{"compound": "ordered NaTa0.25Nb0.75Se1.5Te0.5", "space_group": "Cm, No. 8", "method": "GGA-PBEsol", "mixing energy relative to Na2Nb2Se3Te and Na2Ta2Se3Te in the P3m1 structure [meV atom⁻¹]": 1.257}